First-principles data

- Bi₃SbTe₆ [R3̄m]: HSE06 hybrid DFT calculated bandgap energy 0.7 eV
- FeCu₂GeSe₄ [Pmn2₁]: HSE06 hybrid DFT calculated bandgap energy 1.3 eV
- BaSrCaP2 [Cmc21]: TASK calculated bandgap energy 2.1 eV
- Tl3SbBr6 [P21/c]: HSE06+D3 calculated bandgap energy 2.4 eV
- K2AgRhI6 [P-3m1]: r²SCAN+rVV10 calculated bandgap energy 0.9 eV
- Bi₂Ra₄O [I4mm]: r²SCAN+rVV10 calculated bandgap energy 0.9 eV
- CaSrSi [Pnma]: HSE06 hybrid DFT calculated bandgap energy 0.8 eV
- Al₂TeS₂ [Cc]: HSE06 hybrid DFT calculated bandgap energy 2.4 eV